DFT results

DFT (r2SCAN) gives a B-for-Zn substitution in MgCdZnTe3 (P3m1) (substituted fraction x = 1/4) (remark: doubtful: the moment doesn't fit the electron count, so bands are partly filled on this k-mesh) a total spin moment per cell of 0.556 μB and a max. atomic spin moment m_s of 0.163 μB. revPBE+D3(BJ) predicts that an As-for-S substitution (site 2 of 6) in CdHgS2 (Pmm2) (x_As = 8.33%) (remark: doubtful) has a total spin moment per cell of 0.334 μB and a max. atomic spin moment m_s of 0.192 μB. DFT (PBE) predicts that neutral interstitial Al in LiAlW2O8 (P2) (supercell of 24 atoms) has a total spin moment per cell of 0.999 μB and a max. atomic spin moment m_s of 0.215 μB. PBE+D3 predicts that a Te-for-Br substitution (next to 3 Pb) in Pb2SnBr2I4 (P3m1) (substituted fraction x = 1/8) has a total spin moment per cell of 0.949 μB and a max. atomic spin moment m_s of 0.533 μB. DFT (LDA) gives a N-for-O substitution in ZrOS (P2_13) (x_N = 12.5%) (remark: doubtful) a total spin moment per cell of 0.403 μB and a max. atomic spin moment m_s of 0.098 μB. DFT (PBEsol) gives the neutral Na vacancy in ferruccite (NaBF4) (supercell of 36 atoms) (remark: doubtful) a total spin moment per cell of 0.308 μB and a max. atomic spin moment m_s of 0.074 μB. DFT (PBEsol) predicts that a Bi-for-Se substitution in Cd2HgSeTe2 (P3m1) (substituted fraction x = 1/4) (remark: doubtful) has a total spin moment per cell of 0.329 μB and a max. atomic spin moment m_s of 0.063 μB. DFT (LDA) gives the neutral K vacancy in K2PtH6 (Fm-3m) (supercell of 36 atoms) a total spin moment per cell of 1 μB and a max. atomic spin moment m_s of 0.022 μB. r2SCAN+rVV10 predicts that neutral interstitial Mo in Mo2S3Te (P3m1) (supercell of 24 atoms) (remark: doubtful: the moment doesn't fit the electron count, so bands are partly filled on this k-mesh) has a total spin moment per cell of 0.872 μB and a max. atomic spin moment m_s of 0.392 μB. r2SCAN+D3(BJ) predicts that a neutral H interstitial in trigonal Se (P3221) (27-atom cell) (remark: doubtful) has a total spin moment per cell of 0.333 μB and a max. atomic spin moment m_s of 0.094 μB. DFT (LDA) predicts that a neutral Sc interstitial in half-Heusler ScNiSb (F-43m) (24-atom cell) (remark: doubtful) has a total spin moment per cell of 0.000 μB and a max. atomic spin moment m_s of 0.000 μB. r2SCAN+rVV10 gives an Ir-for-Ru substitution in anduoite (RuAs2) (substituted fraction x = 1/8) (remark: doubtful) a total spin moment per cell of 0.483 μB and a max. atomic spin moment m_s of 0.125 μB. DFT (r2SCAN) gives a vanadium-for-Ti substitution in rutile (TiO2) (substituted fraction x = 1/8) a total spin moment per cell of 1 μB and a max. atomic spin moment m_s of 0.795 μB. DFT (PBE) gives a neutral Sc vacancy (site 2 of 3) in YSc2N3 (P-3m1) (36-atom cell) (remark: doubtful: the moment doesn't fit the electron count, so bands are partly filled on this k-mesh) a total spin moment per cell of 1.963 μB and a max. atomic spin moment m_s of 0.246 μB. LAK gives the neutral W vacancy (next to 3 Se and 3 Te) in W2SeTe3 (P3m1) (supercell of 24 atoms) (remark: doubtful: the moment doesn't fit the electron count, so bands are partly filled on this k-mesh) a total spin moment per cell of 1.507 μB and a max. atomic spin moment m_s of 0.369 μB. PBE+D3(BJ) gives P substituting for Se in cubic Na3SbSe4 (I-43m) (1 in 16) a total spin moment per cell of 1 μB and a max. atomic spin moment m_s of 0.683 μB. DFT (LDA) gives a neutral Nb vacancy in Na2TaNbO6 (R-3) (40-atom cell) a total spin moment per cell of 5 μB and a max. atomic spin moment m_s of 0.588 μB. mBJ predicts that a Pb-for-Li substitution in double perovskite Na2LiAlH6 (substituted fraction x = 1/4) (remark: doubtful) has a total spin moment per cell of 0.407 μB and a max. atomic spin moment m_s of 0.130 μB. DFT (r2SCAN) gives a neutral Ga vacancy (3-fold site) in Ga3AsN2 (Cmc21) (36-atom cell) a total spin moment per cell of 1 μB and a max. atomic spin moment m_s of 0.352 μB. hybrid DFT (HSE06) predicts that a Bi-for-W substitution in a sheet of WSeTe (substituted fraction x = 1/12) has a total spin moment per cell of 1 μB and a max. atomic spin moment m_s of 0.395 μB. DFT (r2SCAN) predicts that a N-for-O substitution in CrReO4 (P-43m) (x_N = 12.5%) has a total spin moment per cell of 9 μB and a max. atomic spin moment m_s of 3.167 μB. DFT (PBE) predicts that a neutral As vacancy (next to 3 Ga and 1 In) in InGa2AlAs4 (Pm) (32-atom cell) (remark: doubtful) has a total spin moment per cell of 0.164 μB and a max. atomic spin moment m_s of 0.013 μB. DFT (r2SCAN) predicts that an O-for-F substitution in SrCa3F8 (Pm-3m) (x_O = 6.25%) has a total spin moment per cell of 1 μB and a max. atomic spin moment m_s of 0.728 μB. DFT (PBE) predicts that a neutral Zn vacancy in MgZnO2 (P-4m2) (32-atom cell) has a total spin moment per cell of 2 μB and a max. atomic spin moment m_s of 0.353 μB.